First-principles data

Ti2NbN3 (P-3m1) | r2SCAN | ΔEf -1.67 eV per atom
Si5N7 (P-1) | r2SCAN | ΔEf -1.21 eV per atom
RbGa3Ge3Te2 (Amm2) | r2SCAN | ΔEf -0.29 eV per atom
PbZn11P4I12 (Pm) | r2SCAN+rVV10 | ΔEf -0.50 eV per atom
K9Ca3Rh4Si4 (Fmmm) | r2SCAN | ΔEf -0.50 eV per atom
Tl2Si4O9 (P6_3/m) | r2SCAN | ΔEf -2.56 eV per atom
K4OBr2 (C2/m) | r2SCAN+rVV10 | ΔEf -1.60 eV per atom
Na2AgVSe4 (Pc) | r2SCAN+rVV10 | ΔEf -0.81 eV per atom
Ba2Ge5Si3O18 (P-6) | r2SCAN+rVV10 | ΔEf -2.52 eV per atom
CaThP2 (R-3m) | r2SCAN+rVV10 | ΔEf -1.63 eV per atom
Hf2MoGe2 (P4/mbm), no spin | r2SCAN | ΔEf -0.66 eV per atom
Zr4TiTe4 (I4/m) | r2SCAN+rVV10 | ΔEf -0.93 eV per atom